Calculated properties

clean W(110) + 3.5 H/nm², recoil ejection of H from the surface, 3.352 eV H recoil perpendicular to and away from the surface, outermost site, 3 H–W surface bonds, cell area 0.85 nm², 0 K, one run
functional: r2SCAN molecular dynamics
rise of the H (at 2.18 fs): 0.54 Å
rise of the H (at 4.72 fs): 1.07 Å
rise of the H (at 8.14 fs): 1.58 Å
rise of the H (at 12.28 fs): 2.01 Å
rise of the H (at 20.51 fs): 2.58 Å

hydrogen-terminated silicon (100) in the 2×1 reconstruction (one H at each end of every dimer), recoil ejection of H from the surface, single recoil event of 3.724 eV, outermost H knocked outward at 0° to the surface normal, 1 H-Si bond to the substrate, 1.18 nm² supercell at 0 K
functional: r2SCAN molecular dynamics
rise of the H (at 2.13 fs): 0.53 Å
rise of the H (at 4.9 fs): 1.05 Å
rise of the H (at 9.02 fs): 1.56 Å
rise of the H (at 14.83 fs): 2.06 Å